Simulation summary

In2GaCrBr6 (R-3) | r²SCAN+U+rVV10 | n-type DOS effective mass: 4.3 m_0 | electron effective density of states (Nc) at 300 K: 2.3e+20 cm⁻³ | splitting between the lowest CB and the next like-spin CB: 0.04 eV | effective mass of a hole (m*h): 0.46 m_0 | mh* (DOS): 0.80 m_0 | valence-band effective DOS at 300 K: 1.8e+19 cm⁻³